DFT results

W$_{2}$TiC$_{2}$ (Immm); HSE06 hybrid DFT (remark: without LO-TO splitting); highest zone-center phonon 730 cm-1
PdPtNi$_{2}$ (P4/mmm); r2SCAN meta-GGA (remark: without LO-TO splitting); highest zone-center phonon 233 cm-1
Al$_{2}$YSr (Amm2); DFT (PBEsol) (remark: without LO-TO splitting); highest zone-center phonon 309 cm-1
CaHfNb2B8 (Immm); r2SCAN meta-GGA; formation energy -0.75 eV/atom
B2 NiAl (Pm-3m), +4.5% shear strain between [110] and [001]; EAM (force field); lowest optical phonon at the zone centre (negative if imaginary) 297.9 cm⁻¹
Y2H2SeS3 (Pm); HSE06+D3(BJ) (remark: without LO-TO splitting); highest zone-center phonon 2665 cm-1
CaZn3Al4 (P4/mmm); DFT-LDA; density of states within about 0.2 eV of the Fermi level 0.298 states/eV per atom
Zn$_{6}$ZrMg (P4/mmm); DFT (PBEsol) (remark: without LO-TO splitting); highest zone-center phonon 260 cm-1
Zn4SSeTe2 (Pmm2); vdW-DF-C09; density of states within about 0.2 eV of the Fermi level 0.224 states/eV per atom
PtCoMg$_{2}$Sb$_{2}$ (P$\bar{4}$m2); HSE06 hybrid DFT; volume 19.2 Å³/atom
Mg2Hg2STe3 (Pmm2); MACE-MPA-0 (machine-learned potential); lowest optical phonon at the zone centre (negative if imaginary) 17.73 cm⁻¹
Nb$_{3}$Zr$_{3}$C$_{4}$ (C2); r2SCAN+D3(BJ)-ATM; density of states within about 0.2 eV of the Fermi level 0.604 states/eV per atom